Simulation summary

Crystal; Case; Functional; Remark; Core-level C 1s binding-energy shift relative to C bonded to 3 H and C in gaseous iPrOH, a mean over 2 such atoms [eV]
low-cristobalite SiO2 (101) facet terminated by single silanols at 4.9/nm²; "C atom (in C3H7Cl2HfO; bonded to 3 H and C; one of 2 alike) of the adsorbed product of the step O-HfCl3* + iPrOH → O-HfCl2(OiPr)* + HCl (earlier: HfCl4 binds at O-H and loses Cl as HCl), coverage 0.61 per nm²"; HSE06 ΔSCF on r²SCAN+rVV10 geometries; "not checked against measurements; the product may have lower forms"; -0.66